First-principles data

formula	method	remark	wetting angle [°]
Au(001)/LiAlO2(100)	r2SCAN+rVV10	this method failed a lab check: a work of adhesion's change between two substrates	127